Simulation summary

Q: What does r2SCAN+rVV10 on rescaled r2SCAN geometries give for C at a vacancy trap on the Ti sublattice of hexagonal Ti₅Si₃ (space group P6₃/mcm, no. 193) (the lowest of the inequivalent Ti sites, C next to 5 Ti, including the vacancy's formation, C taken from diamond, removed Ti referred to the pure element) (remark: not checked against measurements; a site further from the vacancy may bind it more)?
A: The solution energy (without zero-point energy) is 2.44 eV.

Task: estimate the r2SCAN with HSE06 band edges result for manganese at the boron position in cubic BAs (space group F-43m, no. 216) (remark: such peaks were too low in GaN; this method missed its lab check on levels).
Answer: emission peak if radiative (hole capture at charge -1) 0.86 eV

Q: What does rev-vdW-DF2 give for conversion of the ring species cyclo[CH(SiI)CHCHCHCH]* to cyclo[CH(Si)CHCHCHCH]* with release of I* onto Co/Si-terminated CoSi₂(110) (remark: this method missed its lab check)?
A: The activation barrier from the adsorbed reactant is 0.16 eV.

Q: What does r2SCAN ΔSCF on r2SCAN+rVV10 geometries give for a surface Ti atom (bonded to 2 H and 9 Ti, and to 2 C and Si of the adsorbate; 0.5 Å above the adsorbate-free surface's top heavy atom) beside reacted SiMe3Cl (split into C3H7Si (on Ti), 2 × H (on Ti) and Cl (on Ti)) on bare Ti(0001) slab (adsorbate coverage of 0.84 per nm²) (remark: its lab check passed, but had no case like this; other products may be lower)?
A: The core-level Ti 2p3/2 binding energy (from the Fermi level, calibrated to one measured line) is 454.01 eV, the core-level Ti 2p3/2 binding-energy shift (relative to the substrate's own line) is 0.29 eV, the initial-state part of the Ti 2p3/2 shift (relative to the substrate's own line) is 0.45 eV and the final-state (screening) part of the Ti 2p3/2 shift (relative to the substrate's own line) is -0.16 eV.

Task: estimate the HSE06 hybrid DFT result for an O vacancy near the interface of amorphous ZrO2 on amorphous SiO2 (5.7 Å into the amorphous ZrO2 from interface 2, at a site bonded to 3 Zr) (remark: one site in one model; the glass itself may hold the carrier; this method missed its lab check).
Answer: vertical level above valence band of amorphous ZrO2 (charge -1 to -2) 5.42 eV, relaxation energy after the vertical transition (charge -1 to -2) 0.64 eV, vertical level above valence band of amorphous ZrO2 (charge -2 to -1) 3.95 eV, relaxation energy after the vertical transition (charge -2 to -1) 0.83 eV and mass-weighted displacement ΔQ between the charge states (-1/-2) 3.1 amu^½ Å

Q: What does HSE06-D3(BJ)//r2SCAN+rVV10 with a ωB97M-V cluster correction give for the reaction GeH3Cl(g) → GeH3* + Cl* (dissociative adsorption) at the two atoms of one dimer (bare Ge and bare Ge) on Ge(001)-(2×1):H surface, apart from the reacting sites (2.56 nm² surface cell) (remark: r2SCAN+rVV10 missed its lab check on barriers)?
A: The activation barrier (from the adsorbed state) is 0.63 eV, the transition-state energy (relative to the separated reactants) is -0.14 eV, the reverse barrier is 1.97 eV and the overall barrier (largest rise from any state to a later one) is 0.63 eV.

Task: estimate the r2SCAN on r2SCAN+rVV10 geometries result for a Si atom (in C6H18ClSb2Si2; bonded to 3 C and Sb; one of 2 alike) of the adsorbed product of the step O-SbCl2* + Sb(SiMe3)3 → O-SbCl(Sb(SiMe3)2)* + SiMe3Cl (earlier: SbCl3 binds at O-H and loses Cl as HCl) on α-cristobalite SiO₂ (101) with silanol number αOH = 4.9 nm⁻² (single silanols) (adsorbate coverage of 0.61 per nm²) (remark: the product may have lower forms; less sure, as electrons probably drifted into a level that the hole pulls down).
Answer: Bader charge of Si (with the core hole, counting its charge) 1.28 e and adsorbate's gain of Bader electrons with the core hole (which overstates the charge transfer) 0.09

Task: estimate the optB88-vdW//rev-vdW-DF2 result for Hf(CH₃)* + H* → Hf* + CH₄* on Si-terminated HfSi(210) (axes b < c < a) (remark: this method puts whole depositions too far uphill).
Answer: reaction energy (each species adsorbed separately) 0.46 eV

Task: estimate the r2SCAN+rVV10 result for one H2O molecule in amorphous GeSe₂ network (site of lowest insertion energy in one supercell, nearest atom of the unperturbed glass 3.13 Å from its center, tightest contact H–Se 2.61 Å) (remark: not checked against measurements; a learned potential made the glass).
Answer: solution energy (from the free gas, negative if bound) -0.54 eV and zero-point correction to the solution energy 0.05 eV

Task: estimate the r2SCAN+rVV10 result for the etch step (*Ge)(*Si)GeCl2 + HCl(g) → (*Ge)GeCl3 + *SiH (HCl breaking the Ge-Si back bond; once the site has reacted with 1 HCl) on Cl-terminated Si₀.₅Ge₀.₅(100)-(2×1) with one Cl per dimer atom (reactive Ge, pre-reaction bond lengths Cl 2.17, Cl 2.18, Si 2.41, Ge 2.45 Å, 2.41 Å bond broken, 1.22 nm² supercell) (remark: includes the strain of a crowded layer; one random arrangement of the alloy).
Answer: zero-point correction to the activation barrier (from the adsorbed state) -0.08 eV, zero-point correction to the transition-state energy (relative to the separated reactants) -0.05 eV, zero-point correction to the adsorption energy before reaction 0.03 eV and zero-point correction to the reaction energy (from the separated reactants to the product) 0.07 eV

Q: What does r2SCAN meta-GGA give for Zn-doped GaSb (F-43m, 5.5×10²⁰ cm⁻³, 3.12% of Ga sites substituted) (periodic dopant array, charge state q = 0, cell fixed to the undoped r2SCAN+rVV10 lattice, no SOC) (remark: the same calculation in HSE06 missed its lab check)?
A: The rise of the absorption edge is 0.484 eV, the optical effective mass of the holes is 0.321 m_e and the unscreened plasma energy is 1.54 eV.

Task: estimate the G0W0@ωB97X-D3(BJ)//ωB97X-D3(BJ) result for gaseous GaH3(SMe2) (name: (dimethyl sulfide)trihydridogallium) (remark: not checked against measurements).
Answer: binding energy of occupied level 8 (counted from the highest, with levels of like energy grouped) 16.2 eV, binding energy of occupied level 9 (counted from the highest, with levels of like energy grouped) 16.5 eV, binding energy of occupied level 10 (counted from the highest, with levels of like energy grouped) 20.6 eV, binding energy of occupied level 11 (counted from the highest, with levels of like energy grouped) 23.7 eV, binding energy of occupied level 12 (counted from the highest, with levels of like energy grouped) 24.9 eV and binding energy of occupied level 13 (counted from the highest, with levels of like energy grouped) 26.1 eV